First-principles data

[ωB97M-V//r2SCAN+rVV10] β-phase Si3N4(0001) with surface group densities of 6.0 nm⁻² (NH2) and 6.0 nm⁻² (NH), reaction N-H* + Si(nPr)Cl3 → N-Si(nPr)Cl2* + HCl (first ligand exchange), surface supercell of 1.50 nm² (remark: not checked against measurements): adsorption energy of the reactant before it reacts (negative values mean binding) = -0.58 eV, E(separated products, best site found) − E(separated reactants) = -0.32 eV
[r2SCAN+rVV10] unsupported 8-cation-layer HfO2 (-101) slab cleaved from the monoclinic P21/c phase, bare slab subjected to a biaxial strain of -1.5% (remark: this method missed its lab check): interlayer relaxation between cation layers 1 and 2 relative to the bulk (numbered from the surface, averaged over both faces) = -5.7 %, interlayer relaxation between cation layers 2 and 3 relative to the bulk (numbered from the surface, averaged over both faces) = 1.3 %, interlayer relaxation between cation layers 3 and 4 relative to the bulk (numbered from the surface, averaged over both faces) = 1.4 %, interlayer relaxation between cation layers 4 and 5 relative to the bulk (numbered from the surface, averaged over both faces) = -0.4 %
[HISS] F_O defect in amorphous InGaZnO4 with a low mass density of 5.53 g cm⁻³, O site with d(O–Ga) = 1.85 Å and d(O–Zn) = 1.87, 1.97 Å in the defect-free cell, ε_F at CBM, μ = ½E(F2) and ½E(O2) (remark: a learned potential made the glass; not checked against measurements; one site in one model; includes a lasting rearrangement of the glass): formation energy of the defect in the -1 charge state = 0.30 eV
[rev-vdW-DF2] CH3CH(CH3)NCCH2 on the Si-terminated (111) surface of NiSi2: vibrational zero-point energy change accompanying adsorption = 0.06 eV, Bader charge on the adsorbate (net) = -1.84 e, Δφ on adsorption at 1.15 nm² per adsorbate = -0.58 eV, highest adsorbate normal-mode frequency (harmonic approximation) = 3020 cm⁻¹
[LAK] ScNiP (Pnma, #62), crystal structure from r2SCAN, cell edges b, a, c in order of increasing length (remark: its Fermi surface is small, so slight doping could change this greatly): mean Fermi velocity v_F = 3.22 ×10⁵ m/s
[detailed balance with unit sticking on rev-vdW-DF2] CH3CHCH2 adsorbed on Cu(111) (remark: this method missed its lab check on binding energies): log10 k_des(200 °C) in s⁻¹ = 12.2, log10 k_des(300 °C) in s⁻¹ = 12.8, log10 k_des(400 °C) in s⁻¹ = 13.3
[CCSD(T)//ωB97X-D3(BJ)] gas-phase DEA channel Nb(NH2)3 + e⁻ → Nb(NH2)2⁻ + NH2 (remark: not checked against measurements; spin-contaminated): minimum energy thermochemically required for the reaction at 0 K = 3.39 eV
[r2SCAN meta-GGA] amorphous In-Ga-Zn-O (In:Ga:Zn = 3:2:1), In atom (bonded to 6 O; 2.84 Å from the defect) at interstitial H (charge -1; as a hydroxyl; nearest metals Ga at 2.3 Å, Zn at 2.5 Å, Ga at 2.6 Å, In at 2.8 Å and In at 2.8 Å) (remark: not checked against measurements; a learned potential made the glass; metals trap two of the electrons, and in HSE06 such forms are almost never as stable as charge +1; includes a lasting rearrangement of the glass; without the cell's charged background, about 0.2 eV higher per unit of positive charge; with the core hole its sign may differ): initial-state In 1s core-level binding energy shift relative to the In average in the defect-free film = -0.05 eV, In 1s binding energy shift in the initial-state approximation, relative to the same atom without the defect = 0.08 eV
[r2SCAN ΔSCF on r2SCAN+rVV10 geometries] SiO2(101) (α-cristobalite, single SiOH: 4.9 nm⁻²), surface O atom (bonded to H and Si, and to Hf of the adsorbate; level with the adsorbate-free surface's top heavy atom) beside the adsorbed product of the step O-Hf(OiPr)3* + H2O → O-Hf(OH)(OiPr)2* + iPrOH (earlier: Hf(OiPr)4 monomer binds at O-H and loses OiPr as iPrOH), adsorption density 0.61 nm⁻² (remark: its lab check passed, but had no case like this; the product may have lower forms): oxygen 1s ionisation energy referred to the adsorbate-free surface's vacuum level after calibration against a single measured line = 539.42 eV, O 1s CLS relative to the substrate component = 1.44 eV, O 1s CLS in the initial-state approximation, relative to the substrate peak = 1.21 eV, relaxation contribution to the O 1s chemical shift with respect to the substrate peak = 0.23 eV
[B2GP-PLYP-D3(BJ)//ωB97X-D3(BJ)] the gas-phase dissociation MoO2Cl → MoOCl + O (remark: not checked against measurements): bond strength (BDE, 0 K) = 6.49 eV
[rev-vdW-DF2] SiHN(CH3)2(ads) → N(CH3)2(ads) + SiH(ads) on CoSi2(111) with Si termination (remark: not checked against measurements): reaction energy at infinite separation of the adsorbed species = 0.00 eV
[DFT (PBEsol)] Al3Ti (I4/mmm, #139), randomly placed interstitial O atoms, D0_22 phase, defect concentration 12.0 per 100 lattice sites: density = 3.43 g/cm³, ΔV/V_0 vs. the defect-free crystal with equal site count (uncertainty ≥ 0.5 percentage points) = 6.1 %